Computed values

r²SCAN with semicore states predicts that a Ga atom (bonded to 4 O at 1.81 to 1.88 Å) in glassy InGaZnO4 (quenched structure 4, no defects) (remark: such values missed their lab check; a learned potential made the glass; the sign means little, as η is near 1) has a nuclear quadrupole coupling constant C_Q of ⁷¹Ga of 17.1 MHz.